crystal & symmetry & case & method & remark & ω$_{max}$(Γ) [cm-1] \\
\hline
PbSb2O6-type CaO$_{6}$Sb$_{2}$ & P$\bar{3}$1m, No. 162 & +2.25% uniaxial strain along [1-100], other dimensions held & GGA-PBEsol & without LO-TO splitting & 636 \\
PbZr3O4F6 & Fm-3m & at 16 GPa & GGA-PBEsol & without LO-TO splitting & 705 \\